Task: estimate the SevenNet-l3i5+D3(BJ) (machine-learned potential) result for a sheet of rhombohedral AgSCO3F3 (R-3) (1 layer thick).
Answer: energy of cleavage 0.13 J/m²

Task: estimate the DFT-HSE06 result for a substitutional zinc impurity at the aluminum site in orthorhombic CoNi3Al4 (Cmmm) (6.25% Zn-doped).
Answer: density of states within about 0.4 eV of the Fermi energy 0.225 states/eV per atom, spin polarisation near the Fermi level 0.94 % and highest spin moment of any atom 1.462 μB